First-principles data

crystal	system	theory	remark	lowest-energy charge state throughout the gap of In2O3 (bixbyite) [e]
substitutional Ti on the In site near the amorphous Al2O3/bixbyite In2O3(001) interface	depth into In2O3 (bixbyite) from interface 1: 3.7 Å	HSE	one site in one model; shallow levels aren't counted	1